{"formula": "InGa4P2Bi3", "sg": "Imm2", "xc": "DFT-PBEsol", "computed electronic band gap [eV]": 0.0}
{"formula": "Cr3Fe", "sg": "Pm-3n", "xc": "HSEsol", "remark": "doubtful", "computed electronic band gap [eV]": 0.0}
{"formula": "C48H20Cl4", "sg": "P-1", "case": "at p = 4 GPa", "xc": "DFT (LDA)", "computed electronic band gap [eV]": 1.7}
{"formula": "SnZn3Rh4", "sg": "I4/mmm", "xc": "DFT-PBEsol", "computed electronic band gap [eV]": 0.0}
{"formula": "Pt6ZrY", "sg": "P4/mmm", "xc": "MGGAC", "computed electronic band gap [eV]": 0.0}
{"formula": "cesium lead bromide (CsPbBr3)", "sg": "R-3c", "xc": "r2SCAN-L", "computed electronic band gap [eV]": 2.3}
{"formula": "Al2InVCa2S8", "sg": "P-42m", "xc": "B1WC", "computed electronic band gap [eV]": 2.2}
{"formula": "In5GaAl2N4Sb4", "sg": "Pm", "xc": "TASK", "computed electronic band gap [eV]": 0.0}